DFT results

Ge5SnN8 in Pm / PET-OMAD-S (machine-learned potential) (remark: without LO-TO splitting) / highest Γ-point phonon frequency: 901 1/cm
tin hafnium oxide Sn3HfO8 in Pmmm / DFT-PBEsol / E_form: -2.24 eV per atom
Ag-Cu-Sn compound AgCu2Sn in F-43m / revTPSS / DOS near E_F (about ±0.2 eV): 0.218 states/eV per atom / Fermi velocity averaged over the Fermi surface: 12.33 10⁵ m/s
cesium bromide (CsBr) in Pm-3m, at the lattice parameters of TlBr / DFT-HSE06 / calculated band gap: 5.77 eV [experiment: unstrained CsBr (CsCl type, Pm-3m): band gap 7.3 eV (mostly low-temperature values)]